First-principles data

formula & symmetry & case & functional & result \\
\hline
intermetallic CoAl$_2$ & P4/mmm & tin dopant on an aluminum site (Sn$_\text{Al}$), 1-in-16 replacement & r2SCAN meta-GGA & a-axis lattice constant 4.108 angstrom; unit cell dimension c 2.650 angstrom; average distance from the dopant site to its 10 nearest neighbors 2.729 angstrom; relative change in volume per atom 1.916 % \\
intermetallic Ta$_5$Ru$_6$Cu & Immm & - & r2SCAN meta-GGA & a-axis lattice constant 4.411 angstrom; unit-cell edge length b 6.258 angstrom; unit cell dimension c 13.21 angstrom; crystal density 14.34 g/cc; mean nearest-neighbour distance 2.671 angstrom; closest atom–atom distance 2.626 angstrom \\